Calculated properties

interstitial H near the interface of nitrided SiO2 on 4H-SiC(11-20), 3.8 Å into the amorphous SiO2 from interface 2, bonded to 1 N at charge +1, bonded to 1 Si at charge -1 / TASK (remark: one site in one model; one charge is only metastable; its depth differs with its charge; the same calculation in HSE06 missed its lab check) / E(+1/0) − EV in terms of the 4H-SiC valence band edge 3.36 eV